crystal, space group, system, functional, remark, quadrupole coupling eQVzz/h of ²⁵Mg [MHz], net spin on the atom (in its Voronoi cell) [electrons]
MgO (magnesium monoxide), Fm-3m, "vacancy on the Mg sublattice, charge +2, spin 2, about D4h symmetry, nucleus: Mg with 6 O at 2.06 to 2.13 Å, 2.13 Å from the atom with the most spin, mean of 4 alike", DD-PBE0 on HSE06 geometries, "HSE06, which gave the structure, may spread the hole too far", -3.52, -0.009
alpha-quartz silicon(IV) oxide, -, "Mg atom occupying a Si lattice site complexed with an As atom occupying a Si lattice site, charge 0, spin 1/2, about C1 symmetry, nucleus: Mg with 4 O at 1.81 to 1.92 Å, part of the defect, 1.9 Å from the atom with the most spin", r2SCAN on HSE06 geometries, "HSE06, which gave the structure, may spread the hole too far", -17.9, -0.007